Calculated properties

When the decomposition of surface-bound CH3CH2O to surface-bound CH3CHO and hydrogen adatom on Ru(0001) is calculated with optB88-vdW//rev-vdW-DF2 (remark: the same calculation in rev-vdW-DF2 missed its lab check), the activation energy (E_a) relative to the adsorbed reactant state is 0.82 eV.
When decomposition of adsorbed SiBr(CH3)3 to adsorbed SiBr(CH3)2 and adsorbed CH3 on the Mo(110) surface is calculated with optB88-vdW//rev-vdW-DF2 (remark: the same calculation in rev-vdW-DF2 missed its lab check; the path may rise further; only an estimate, as no saddle converged; further bonds break past the saddle; the top lies below the separated reactants or products), the activation energy (E_a) relative to the adsorbed reactant state is 0.36 eV and the E_TS relative to the gas-phase reactant is -0.52 eV.